DFT results

AgPtMo₅Nb [Pmm2] was studied in GGA-PBEsol, where its compression modulus equals 252 GPa.
BiLaCs₂Se₄ [P2/m] was studied in r2SCAN+D4, where its average electronic part of the relative permittivity equals 6.121 and its mean long-wavelength refractive index equals 2.474.